DFT results

r2SCAN run on C replacing Si at the (211) twin in C11b-structured WSi2, substitutional at a Si site 1.1 Å from the GB plane, one solute per 0.85 nm² (remark: not checked against measurements; the solute relaxes over 1 Å off that site) finished: energy change on moving the solute from a substitutional site in bulk WSi2 to the segregation site = -0.23 eV
PBEsol run on P substituting for W at the coincidence interface of tetragonal WSi2(110) with Ti-terminated TiN(111), one solute atom per 0.71 nm², matched at 4:9 surface cells, rotated by 0.2°, TiN strained by 1.2% and 0.4% (remark: not checked against measurements; an idealized interface, with no sites tried inside the TiN) finished: min E_seg vs. substitutional solute in bulk WSi2 (E_seg < 0: segregation favored) = -3.48 eV